We ran r2SCAN + T-matrix and Boltzmann transport on a Be$_{C}$ center in 3C-carborundum in F-43m (1×10^20 uncharged defects per cm³, each with 2 unpaired electrons) (remark: this method missed its lab check; leaves out scattering by the defect's spin or reorientation) and found that its mean phonon-defect scattering rate from the force-constant change alone (2 THz) is 1.6 ns⁻¹, its mean phonon-defect scattering rate from the force-constant change alone (3 THz) is 14 ns⁻¹, its mean phonon-defect scattering rate from the force-constant change alone (4 THz) is 120 ns⁻¹, its mean phonon-defect scattering rate from the force-constant change alone (6 THz) is 240 ns⁻¹, its mean phonon-defect scattering rate from the force-constant change alone (8 THz) is 200 ns⁻¹ and its mean phonon-defect scattering rate from the force-constant change alone (12 THz) is 120 ns⁻¹.